Computed values

monoclinic hafnia, Rh at the Hf position, charge 0, spin 1/2, about C1 symmetry, nucleus: O with 1 Rh at 2.09 Å and 3 Hf at 2.17 to 2.27 Å, 2.09 Å from the atom with the most spin
functional: HSE06
net p spin on the atom (in its PAW sphere): 0.036 electrons

A-lanthana, N at the O position neighboring N at the O position, charge -1, spin 1/2, on the O site with 6 La at a mean 2.73 Å and the O site with 4 La at a mean 2.39 Å, about Cs symmetry, nucleus: O with 4 La at 2.37 to 2.45 Å, 3.07 Å from the atom with the most spin
functional: HSE06
remark: this charge is never the stable one
net p spin on the atom (in its PAW sphere): 0.014 electrons

wurtzite AlN (space group P63mc), Be on Al's site next to Zn on Al's site, charge +1, spin 3/2, about Cs symmetry, nucleus: Be with 3 N at 1.69 to 1.77 Å, part of the defect, 2.56 Å from the atom with the most spin
functional: HSE06
remark: a lower, rearranged state exists; a state with opposed spins is lower; the ground state is unsure
net p spin on the atom (in its PAW sphere): -0.002 electrons

h-BN (space group P63/mmc), O on N's site next to Si on B's site, at the measured lattice, charge -1, spin 1/2, about C1 symmetry, nucleus: N with 3 B at 1.42 to 1.52 Å, 3.12 Å from the atom with the most spin
functional: HSE06
remark: this charge is never the stable one
net p spin on the atom (in its PAW sphere): 0.012 electrons

wurtzite GaN (space group P63mc), Sc on Ga's site next to interstitial N, charge +1, spin 1, about Cs symmetry, nucleus: N with 1 N at 1.26 Å, 2 Ga at 1.98 Å and 1 Sc at 2.59 Å, part of the defect, 1.26 Å from the atom with the most spin
functional: HSE06
net p spin on the atom (in its PAW sphere): 0.481 electrons

corundum (aluminum oxide), C at the O position neighboring Ga at the Al position, charge -1, spin 1/2, about C1 symmetry, nucleus: O with 4 Al at 1.86 to 1.94 Å, 2.87 Å from the atom with the most spin
functional: HSE06
net p spin on the atom (in its PAW sphere): 0.010 electrons

m-zirconium dioxide, Mn at the Zr position, charge 0, spin 3/2, about C1 symmetry, nucleus: O with 1 Mn at 1.85 Å and 2 Zr at 2.10 Å, 1.85 Å from the atom with the most spin
functional: HSE06
net p spin on the atom (in its PAW sphere): -0.055 electrons

HZO (space group Pc, monoclinic), C at the O position neighboring Y at the Zr position, polar orthorhombic phase, Hf and Zr in alternate (001) planes, charge +2, spin 1/2, on the O site with 2 Hf and 2 Zr at a mean 2.19 Å, about C1 symmetry, nucleus: O with 1 C at 1.39 Å, 2 Zr at 2.19 to 2.36 Å and 1 Hf at 2.27 Å, 1.39 Å from the atom with the most spin
functional: HSE06
net p spin on the atom (in its PAW sphere): 0.051 electrons

rutile SnO2 (space group P42/mnm), Ca on Sn's site, charge 0, spin 1, about C2v symmetry, nucleus: O with 2 Sn at 2.13 to 2.14 Å and 1 Ca at 2.38 Å, with the most spin, mean of 2 alike
functional: HSE06
net p spin on the atom (in its PAW sphere): 0.714 electrons

cubic yttria, Hf at the Y position neighboring H at an interstitial site, charge -1, spin 1/2, on the Y site with 6 O at a mean 2.28 Å, about C1 symmetry, nucleus: O with 4 Y at 2.22 to 2.29 Å, 4.46 Å from the atom with the most spin
functional: HSE06
net p spin on the atom (in its PAW sphere): 0.013 electrons

alpha-quartz silicon dioxide (space group P3221, trigonal), C at the Si position neighboring Na at an interstitial site, charge 0, spin 1/2, about C1 symmetry, nucleus: O with 1 C at 1.38 Å, 1 Si at 1.65 Å and 1 Na at 2.28 Å, 1.38 Å from the atom with the most spin
functional: HSE06
net p spin on the atom (in its PAW sphere): 0.055 electrons

zincite (zinc(II) oxide), Ag at the Zn position neighboring Na at the Zn position, charge 0, spin 1, about Cs symmetry, nucleus: O with 2 Zn at 1.95 Å, 1 Ag at 2.06 Å and 1 Na at 2.24 Å, 2.06 Å from the atom with the most spin
functional: HSE06
net p spin on the atom (in its PAW sphere): 0.371 electrons